| crystal | space group | system | functional | remark | result |
|---|---|---|---|---|---|
| one Mo atom on a defect-free, freestanding hexagonal SiO2 bilayer | - | - | r²SCAN+rVV10 | this method missed its lab check | binding energy (at its deepest site, against the free atom, positive if bound) 0.20 eV; energy relative to the free atom (at the transition state for passing through) 1.06 eV; energy relative to bulk Mo (at its deepest site) 5.80 eV; energy relative to bulk Mo (at the transition state for passing through) 7.05 eV |
| Cu | Fm-3m | pair of substitutional tungsten (replacing copper) and interstitial hydrogen atoms, separated by 1.81 Å, 3 host atoms adjacent to both, 3 Cu around H, 108-site supercell | r2SCAN meta-GGA | not checked against measurements; may not be converged with the k-mesh | binding energy (positive if they attract) -0.012 eV |
| single Pb atom on freestanding pristine monolayer ZrS2 in the 1T phase | - | - | r²SCAN+rVV10 | this method missed its lab check; may not be converged | binding energy (at its deepest site, against the free atom, positive if bound) 2.33 eV; energy relative to the free atom (at the transition state for passing through) 2.26 eV; energy relative to bulk Pb (at its deepest site) 0.77 eV; energy relative to bulk Pb (at the transition state for passing through) 5.36 eV |
| single aluminum atom on free-standing graphene with a divacancy whose 4 rim carbons each carry one H | - | - | r²SCAN+rVV10 | this method missed its lab check | binding energy (at its deepest site, against the free atom, positive if bound) 1.33 eV; energy relative to the free atom (at the transition state for passing through) 0.23 eV; energy relative to bulk Al (at its deepest site) 2.41 eV; energy relative to bulk Al (at the transition state for passing through) 3.96 eV; energy relative to an adatom on the pristine sheet (at its deepest site) -0.26 eV; energy relative to an adatom on the pristine sheet (at the transition state for passing through) 1.30 eV |